Simulation summary

We ran DFT-PBEsol on a nanosheet of ordered TiS1.5Se0.5 and found that its formation energy is -1.3 eV per atom.
When GeSiN2O [#4] ((100)-plane biaxial strain: +3%, cell clamped out of plane) is calculated with DFT-PBEsol, the directionally averaged hole effective mass (harmonic mean) is 3.709 m0.